Computed values

[HSE] tetragonal CrIr2Zn (space group #123), neutral Va_Cr, pure-element reservoirs, 32-atom supercell (remark: doubtful: it includes the strain energy of another functional's geometry): ΔE_f = 1.98 eV
[GGA-PBEsol] monoclinic Li8Pb3 (space group #12), (1 1 0) facet, 8.1 Å thick film: density of states N(E) averaged over approximately E_F ± 0.2 eV = 0.445 states/eV per atom